Computed values

- NbPt₂ (Immm), -1.6% biaxial strain parallel to (001): PBEsol (remark: without LO-TO splitting) ω_max(Γ) 214 cm^-1
- NbV3Ni8 (Immm), +1% biaxial strain in the (001) plane, other dimensions held: r²SCAN wavenumber of the lowest-lying optical phonon at the Brillouin zone centre (negative if imaginary) -68.88 cm^-1
- KAgZrF₆ (P312), at 20 gigapascals: r²SCAN theoretical direct gap Eg,dir 2.590 eV
- BSi₂As (I4̄2d): r²SCAN cell parameter a 5.084 angstrom, lattice constant c 10.04 angstrom, mass per unit volume 3.631 g/cm^3, ⟨dNN⟩ 2.117 angstrom
- CsTl₂I₃ (P3̄m1), in the CsK₂I₃ lattice: PBEsol wavenumber of the lowest-lying optical phonon at the Brillouin zone centre (negative if imaginary) 26.49 cm^-1
- Au₅Zn (P2/m): PBEsol mean atomic volume 16.5 Å3/atom
- ordered AgTa₀.₅Nb₂.₅O₈ (P1): r2SCANh theoretical direct gap Eg,dir 2.974 eV
- Hf₂Mo₃VC₆ (P3m1): r2SCAN+SOC heat of formation -0.42 eV per atom
- NiNO2F6 (Cmmm), at 1.5 GPa: rVV10 net magnetic moment μ 0.10 μB per atom
- Ir₃Si₂Al (P4/mmm): r²SCAN mean atomic volume 13.3 Å3/atom
- NbTa2C2 (R-3m): r²SCAN e-ph resistivity at 300 K (I ∥ ab) 19.56 μΩ-cm, ρc (phonon-limited, 300 K) 10.69 μΩ-cm, electron-phonon coupling constant λ 0.419, electronic mean free path ℓ at 300 K 8.736 nm
- Mg₂ZnAs₂ (P3m1), -0.75% biaxial strain parallel to (0001): PBEsol (remark: without LO-TO splitting) ω_max(Γ) 306 cm^-1
- HfSSe (C2/m), in the PtSSe lattice: r2SCAN+SOC electronic density of states near the Fermi level (within about 0.2 eV) 0.025 states/eV per atom
- ordered AuPSe₁.₅S₀.₅ (Cm): rVV10 mean atomic volume 24.8 Å3/atom
- ScRhIn₅ (P4/mmm): PET-OMAD-S (machine-learned potential) wavenumber of the lowest-lying optical phonon at the Brillouin zone centre (negative if imaginary) 73.60 cm^-1
- ordered Al₀.₅In₀.₅AgO₂ (P3̄m1): PBEsol elastic tensor component C33 405.3 GPa, elastic tensor component C44 13.83 GPa, VRH Poisson's ratio 0.371
- half-Heusler CuMgBi: TASK electronic density of states near the Fermi level (within about 0.2 eV) 0.074 states/eV per atom
- Mn5As (Cmmm), on the lattice of Co5As: r²SCAN (remark: doubtful) net magnetic moment μ 0.51 μB per atom
- Ni2In3 (P-3m1), +1.6% uniaxial strain along [11-20], other dimensions held: mBEEF electronic density of states near the Fermi level (within about 0.2 eV) 0.321 states/eV per atom
- Zn3As2O8 (P-1): r2SCAN+rVV10 mh* (harmonic average over directions) 1.695 m_0
- MgZn5CdO7 (Cm): r²SCAN average distance between Zn and its 4 nearest neighbours 1.977 angstrom, average distance between Cd and its 4 nearest neighbours 2.182 angstrom
- Sr₂HfS₄ (Pbam), +0.5% uniaxial deformation along [010]: PBEsol strain energy Es 0.090 meV per atom, uniaxial stress σ (positive in tension) 0.235 GPa
- CsLiSnBr4Cl2 (C2): PBEsol transverse elastic wave velocity in the polycrystal 1.165 km s⁻¹, Debye temperature (elastic) 119.1 K
- N (P42/mnm), at 1 GPa: PBEsol+D3(BJ) wavenumber of the lowest-lying optical phonon at the Brillouin zone centre (negative if imaginary) 46.91 cm^-1